DFT results

| formula | symmetry | case | functional | remark | result | lab value |
|---|---|---|---|---|---|---|
| Sr₂ZrNbO₆ | I4/m, #87 | - | PBE | - | density of states within about 0.2 eV of the Fermi energy 0.245 states/eV per atom; energy relative to the P4/mmm phase -16.61 meV atom⁻¹ | - |
| TiPt2Se6 | P-3m1 | +1.2% uniaxial strain along [1-100] | LDA | - | calculated band gap 0.0 eV | - |
| Ba2TiRuO6 | Fm-3m | - | PBEsol | - | compression modulus 185 GPa | - |
| Ga₂NSb | P3m1, #156 | - | revPBE+D3(BJ) | - | atomic volume 19 Å^3/atom | - |
| Ni₇Al₂Sn₂ | P6̄m2, #187 | - | MACE-MPA-0 (machine-learned potential) | - | second-order elastic constant C44 22.69 GPa | - |
| Mn3Fe2RuAs3 | Amm2 | - | PBE | - | net magnetic moment μ 1.4 μB per atom | - |
| YSc₂AlN₄ | Cm, #8 | (100) biaxial strain, ε = -0.75% | PBEsol | doubtful: the gap is so narrow that the bands may be inverted | m_e* 0.24 mₑ | - |
| Pb₃Ru₂S₇ | C2/m, #12 | under 1 GPa pressure | PBEsol | - | atomic volume 20 Å^3/atom | - |
| BaNi₂N₂O₈ | R3̄, #148 | - | PW91 | - | m_e* 7.00 mₑ | - |
| Ge₃Sn₃N₈ | R3̄m, #166 | - | SevenNet-l3i5 (machine-learned potential) | - | atomic volume 12 Å^3/atom | - |
| ErCo4As12 | Im-3 | - | PBE | - | formation enthalpy -0.3 eV per atom | - |
| B4 MgO | - | under +3% shear between [112̄0] and [11̄00] | HSE06@PBE | - | calculated E_g (direct) 5.068 eV | unstrained MgO (Fm-3m): band gap 7.7 eV (direct, optical) |
| HfZrTi₂O₈ | Pm, #6 | ε = +2% along [001], all other strain components zero | PBE | - | ⟨d_NN⟩ 1.909 Å; minimum first-shell distance around Hf 1.945 Å; maximum first-shell bond length around hafnium 2.169 Å | - |
| Li₂GeMoSe₆ | R3̄, #148 | - | PBEsol | - | density of states within about 0.2 eV of the Fermi energy 0.518 states/eV per atom | - |
| GaBAsSb | R3m | - | r²SCAN+D3(BJ) | doubtful: it includes the strain energy of another functional's geometry | formation enthalpy 0.0 eV per atom | - |
| ScPt₂In₃ | R3m, #160 | - | PBE | - | density of states within about 0.2 eV of the Fermi energy 0.531 states/eV per atom | - |